First-principles data

Crystal	Symmetry	System	Theory	Remark	Result
orthorhombic Si3C2Ge(100) surface	Imm2, #44	4.9 Å slab	r2SCAN	-	E_vac − E_F 5.3 eV
aluminum nitride	-	(11-20) slab, ≈11 Å thick, Al → In substitution at the outermost Al sites	rSCAN	-	E_vac − E_VBM 5.3 eV
tetragonal hafnium tantalum carbide (Hf2Ta3C5)	I4/mmm, #139	(110) surface plane, 9.1 Å slab	PBE	-	E_vac − E_F 3.5 eV
triclinic ScGaGeSiO7	P1, #1	-	r2SCAN	-	mean nearest-neighbour (NN) distance of gallium for a coordination number of 6 2.026 Å
cubic niobium iron antimonide	F-43m, #216	neutral antimony-on-niobium antisite defect, 24-atom simulation cell, with respect to the elemental phases	PBEsol	doubtful: it includes the strain energy of another functional's geometry	formation energy E_f 1.6 eV
rhombohedral germanium monosulfide(11-20) surface	R3m, #160	9.4 Å slab	PBEsol	-	E_surf 0.4 J/m²
tetragonal tin lead oxide (SnPb3O4)	I4mm, #107	2D slab, 3-layer slab	rVV10	-	cleavage energy E_cl 0.6 J/m²
rhombohedral barium strontium fluoride (BaSrF4)	R-3m, #166	-	LDA	-	average electron effective mass 0.49 mₑ
1T-titanium diselenide	-	-	LDA	-	DOS within ~0.2 eV of E_F 0.339 states/eV per atom; average Fermi velocity 4.475 10⁵ m/s
Zr2AlN MAX phase	-	neutral vacancy on the nitrogen sublattice, supercell of 32 atoms	PBE	-	DOS within ~0.4 eV of E_F 0.507 states/eV per atom
trigonal In2GaP2Sb	P3m1, #156	substitutional lead on the gallium site, 1 out of 4	PBEsol	doubtful	M_tot per cell 0.404 μB; maximum spin magnetic moment on a single atom 0.046 μB
orthorhombic lead cadmium selenide (PbCdSe2)	Pmn21, #31	-	PBEsol	-	min. optical phonon freq. at Γ (imag. as negative) 31.98 cm-1
orthorhombic Zn2SeS	Pmn21, #31	-	PBEsol	-	average volume per atom 21 Å3/atom
orthorhombic PtCuAsS2	Cmc21, #36	neutral vacancy on the sulfur sublattice (next to 1 As, 2 Cu and 1 Pt), 30-atom simulation cell, with respect to the elemental phases	PET-OMat-S (machine-learned potential)	-	formation energy E_f 1.6 eV
Ir2Ni	-	(0001) film, about 13 Å thick ({111} on the underlying cubic axes), with Pd for the outermost Ir	r2SCAN	-	calculated band gap E_g 0.0 eV
trigonal Pt2Al3 intermetallic	P-3m1, #164	(10-10) surface plane, 10.9 Å slab	PBE	-	E_vac − E_F 4.7 eV